{"compound": "ordered GeSe0.25S0.75", "space_group": "P-1, #2", "system": "As_i defect, chemically ordered alloy", "method": "HSE06", "nearest-neighbor As-Ge distance (charge state +3) [Å]": 2.44, "nearest-neighbor As-S distance (charge state +1) [Å]": 2.16, "nearest-neighbor As-S distance (charge state -1) [Å]": 2.17}